First-principles data

r2SCAN+rVV10 run on Al0.67Sc0.33N, layered hexagonal, buckling suppressed by constraint, La dopant on 8.33% of cation sites, clamped to the wurtzite phase's (0001) plane at +2% biaxial strain, one quasi-random Al28Sc16La4N48 cell finished: effective coordination number of aluminum = 3.7, average bond length lav of Al = 1.909 angstrom, effective coordination number of scandium = 4.3, average bond length lav of Sc = 2.082 angstrom, effective coordination number of lanthanum = 4.6, average bond length lav of La = 2.311 angstrom
r2SCAN+rVV10 run on clean W(110), Hf atom (in C10H9ClHf; bonded to 10 C and Cl, and to 3 W of the surface) of reacted HfCp2Cl2 (split into C10H9ClHf (on W), H (on W) and Cl (on W)), coverage 0.88 per nm² (remark: other products may be lower) finished: Hf-C bond length (min) = 2.41 angstrom, largest bond length d(Hf–C) = 2.56 angstrom, d_Hf-Cl = 2.62 angstrom, distance from Hf to the nearest surface W atom = 2.98 angstrom, longest Hf–W bond length to the surface = 3.32 angstrom, Δz above the uppermost heavy atom of the adsorbate-free surface = 2.6 angstrom
r2SCAN ΔSCF on r2SCAN+rVV10 geometries run on clean Cu(111), Ge atom (in Ge2H5; bonded to 2 H and Ge, and to 3 Cu of the surface) of reacted Ge2H6 (split into Ge2H5 (on Cu) and H (on Cu)), coverage 1.14 per nm² (remark: not checked against measurements; a 3p hole stands in for the 3d one; other products may be lower) finished: Ge 3d5/2 binding energy shift with respect to Ge bound to 3 H and another Ge in gaseous Ge2H6 (adsorbate-free surface's work function added) = -2.19 eV, initial-state (IS) contribution to the Ge 3d5/2 core-electron binding energy (CEBE) shift from Ge coordinated by 3 H and one Ge in gaseous Ge2H6, corrected by adding the adsorbate-free substrate's work function = 0.83 eV, Ge 3d5/2 final-state shift vs. Ge bonded to 3 H and one Ge in gas-phase Ge2H6 after addition of the adsorbate-free substrate's work function = -3.02 eV
HSE06 (partly with r2SCAN force constants) + T-matrix run on 4H-SiC, Au at the C position, 4H polytype, hexagonal (h) C site, charge +3 (remark: not checked against measurements; the defect's scattering is probably a little low; a weak resonance can come from the cell's size; from a small supercell, whose images affect the defect strongly) finished: ν_res for phonon scattering = 2.1 THz
ωB97M-V//ωB97X-D3(BJ) run on gas-phase dissociation AlCl2(hfac)⁺ → AlCl(hfac)⁺ + Cl, hfac: hexafluoroacetylacetonato (remark: not checked against measurements) finished: E_diss at 0 K = 1.41 eV
transition-state theory on ωB97M-V//r2SCAN+rVV10 run on a-SiO2 with a surface OH coverage of 4.1 per nm², butyl(dimethylamino)dimethylsilane adsorbed, 1.45 nm² cell (remark: not checked against measurements; one patch of a glass that a learned potential made; the slab has a lower form) finished: kB T² d ln k_des/dT for molecular desorption at 250 °C = 1.11 eV, lg(k_des/s⁻¹), molecular desorption, T = 150 °C = 6.4, lg(k_des/s⁻¹), molecular desorption, T = 250 °C = 9.0, lg(k_des/s⁻¹), molecular desorption, T = 350 °C = 10.7, lg(k_des/s⁻¹), molecular desorption, T = 450 °C = 11.9
HSE06-D3(BJ)//r2SCAN+rVV10 with a ωB97M-V cluster correction run on otherwise H-covered Si(001)-2×1, reaction SiH2Cl2(g) → SiH2Cl* + Cl* (dissociative adsorption; SiH2Cl goes to the Sn atom and Cl to the Si atom) at the two atoms of one dimer (bare Si and bare Sn), 2.36 nm² cell (remark: r2SCAN+rVV10 missed its lab check on barriers; a barrierless path may exist) finished: activation barrier from the adsorbed state = 0.51 eV, apparent barrier referenced to separated reactants = -0.04 eV, ΔE‡_rev = 1.91 eV, overall barrier height, largest energy difference between any state and a later, higher one = 0.51 eV
optB88-vdW//r2SCAN+rVV10 run on Si(100)-(2×1) with H-Si-Si-H surface dimers (one H per dimer atom), reaction Si-H* + GeH4 → Si-GeH3* + H2, 1.18 nm² cell (remark: not checked against measurements) finished: reaction energy (from the separated reactants to the separated products, with the product in its lowest form found) = -0.39 eV
r2SCAN+rVV10//rev-vdW-DF2 run on reaction NiCp(NO)* + H* → Ni(NO)* + CpH* on Al/Ni-terminated NiAl(110) (remark: this method puts whole depositions too far uphill) finished: reaction energy at infinite separation of the adsorbed species = 1.71 eV
r²SCAN run on amorphous mixed oxide of indium, gallium and zinc in the atomic proportions 3:1:1, In atom (bonded to 6 O; to 7 O without the defect; 3.04 Å from the defect) at interstitial H (charge -1; as H on metal; nearest metals In at 2.0 Å, In at 2.0 Å, In at 2.8 Å, In at 2.9 Å and In at 3.0 Å) (remark: not checked against measurements; a learned potential made the glass; usually not the lowest form at this charge; includes a lasting rearrangement of the glass; without the cell's charged background, about 0.2 eV higher per unit of positive charge; with the core hole its sign may differ) finished: initial-state In 1s core-level shift (CLS) from the mean In binding energy in the defect-free film = 0.20 eV, initial-state indium 1s core-electron binding energy minus that of the same atom without the defect = -0.04 eV
r2SCAN+rVV10 run on chlorinated rutile TiO2(110), with 2.6 terminal Cl and 2.6 bridging Cl per nm², surface Ti atom (bonded to 6 O; 2.3 Å below the surface's top heavy atom) finished: Ti-O bond length (min) = 1.80 angstrom, largest bond length d(Ti–O) = 2.08 angstrom
r2SCAN+rVV10//rev-vdW-DF2 run on CH3NCH2* on Mo(111) (remark: the same calculation in rev-vdW-DF2 missed its lab check on binding energies) finished: harmonic free energy of adsorption at 10 Pa and 200 °C = -1.27 eV, harmonic free energy of adsorption at 10 Pa and 300 °C = -1.01 eV, harmonic free energy of adsorption at 10 Pa and 400 °C = -0.74 eV
ωB97M-V/SMD//B3LYP-D4 run on aqueous cleavage of the Si-N bond of Si(OH)2-NH in the ring Si(OH)2NH(SiH2NH) (a cluster model of silicon nitride) by HF with H3O⁺, 3 further explicit waters, etchant at 1 mol/L, its parts already together, associative path (remark: this method missed its lab check) finished: free energy of the pre-reaction complex with respect to the isolated reactants at 25 °C = -9.4 kJ mol⁻¹, G(adduct intermediate) − G(separated reactants) at 25 °C = -75.5 kJ mol⁻¹, relative free energy of TS2 at 25 °C (Si-N cleavage, separated reactants taken as zero) = -74.0 kJ mol⁻¹, Gibbs free energy change from the separated reactants to the product complex at 25 °C = -146.9 kJ mol⁻¹
HSE run on tetragonal ZrO2, interstitial Mg atom (remark: a lower state may be missing; this method missed its lab check on levels) finished: zero-phonon line for hole capture in charge state +1 = 5.26 eV, lattice relaxation energy for hole capture by the +1 charge state = 1.01 eV, average phonon energy ⟨ħω⟩ for hole trapping at a defect of charge +1 = 69 meV, lower bound on the Huang–Rhys factor S for hole capture in charge state +1 = 14.7, classical activation energy for non-radiative capture of a hole by the defect with charge +1 = 4.45 eV, PL band maximum ħω_max for radiative capture of a VBM hole in charge state +1 = 4.25 eV
a collision-limit estimate on ωB97M-V//PBE0-D3(BJ) run on gas-phase reaction Ge(OtBu)2 → Ge(OtBu) + OtBu (remark: not checked against measurements) finished: log10(k∞,max/s⁻¹) at 200 °C = -22.4, log10(k∞,max/s⁻¹) at 300 °C = -15.0, log10(k∞,max/s⁻¹) at 400 °C = -9.8
r²SCAN run on ScGe2 in Cmcm (remark: not checked against measurements) finished: λe-ph = 0.498, λtr (∥ a) = 0.545, transport electron-phonon coupling constant λtr along b = 0.516, c-axis transport electron–phonon coupling constant = 0.524, ωln (log-averaged phonon frequency) = 16.7 meV